Computed values

| Crystal | Space group | Theory | Remark | Result |
|---|---|---|---|---|
| ZrNiCuAl | P$\bar{6}$m2, hexagonal | EAM (force field) | - | modulus of rigidity (Hill average) 24.79 GPa; Hill-averaged Young's modulus 69.00 GPa; C$_{11}$ 136.6 GPa; C$_{12}$ 106.9 GPa; C$_{13}$ 74.56 GPa; C$_{33}$ 170.3 GPa |
| MnPt3O8 | R-3m | LDA | not the ground state | modulus of rigidity (Hill average) 47.28 GPa; Hill-averaged Young's modulus 118.6 GPa; C$_{11}$ 354.5 GPa; C$_{12}$ 95.33 GPa; C$_{13}$ 29.39 GPa; C$_{33}$ 44.16 GPa |
| BaPt$_{2}$Zn$_{4}$ | P4$_{2}$/mnm, tetragonal | MACE-MPA-0 (machine-learned potential) | - | modulus of rigidity (Hill average) 23.44 GPa; Hill-averaged Young's modulus 63.61 GPa; C$_{11}$ 89.98 GPa; C$_{12}$ 66.80 GPa; C$_{13}$ 60.07 GPa; C$_{33}$ 113.8 GPa |
| W$_{6}$Mo$_{3}$Cr$_{3}$C$_{2}$N$_{10}$ | Cm, monoclinic | PET-OMat-S (machine-learned potential) | - | modulus of rigidity (Hill average) 204.5 GPa; Hill-averaged Young's modulus 512.8 GPa; maximum zone-centre vibrational frequency of the computational cell 660.8 cm^-1; mixing enthalpy with respect to P$\bar{6}$2m W$_{2}$MoCrN$_{4}$ and P$\bar{6}$2m W$_{2}$MoCrC$_{4}$ -15.47 meV/atom; Poisson's ratio (Hill) 0.254; aggregate compressional wave velocity V$_{P}$ 7.145 km/s |